{"compound": "low-density a-InGaZnO4 (ρ = 4.75 g/cm³)", "system": "O atom (bonded to 1 In, 1 Ga and 1 Zn; to 2 In, 1 Ga and 1 Zn without the defect; 1.85 Å from the defect) at interstitial H (charge +1; as a hydroxyl; nearest metals Zn at 2.4 Å, In at 2.5 Å, Zn at 2.8 Å, Zn at 2.9 Å and Ga at 3.2 Å)", "method": "HSE06 on r2SCAN geometries", "remark": "such values missed their lab check; a learned potential made the glass; includes a lasting rearrangement of the glass", "¹⁷O QCC (C_Q) [MHz]": 3.39}
{"compound": "(101) surface of α-cristobalite SiO2 at a coverage of 4.9 NH2 nm⁻²", "system": "MoCl5 adsorbed, A = 1.63 nm² per cell", "method": "r2SCAN+rVV10", "remark": "the slab has a lower form; the surface is metastable, as it has a lower form", "Δμz of the cell on adsorption, with z along the outward normal and positive meaning positive end outward [e Å]": -0.95, "ZPVE contribution to the adsorption energy [eV]": 0.06, "entropy of adsorption in the harmonic approximation at 250 °C and 1 bar [J/(mol K)]": -196}